Calculated properties

Formula, Space group, Case, Theory, Computed largest energy gap near the Fermi level [eV], Computed energy separation between the highest filled and lowest empty states [eV]
InGa2Al5P8, Pm, "neutral Al-on-Ga antisite (site 1 of 2), 32-atom cell", r²SCANh, 2.401, 2.401
CdAgLaP2, "P3m1, No. 156", "Ni-on-Ag substitution, 1 in 9", r²SCAN+rVV10, 0.460, 0.000
ZnCdMgO3, "P2/m, No. 10", "neutral O monovacancy (next to 2 Cd and 4 Mg), 24-atom cell", PBEsol, 1.180, 1.180
Ti2ZrHfS8, -, 2D form, r2SCAN, 0.773, 0.773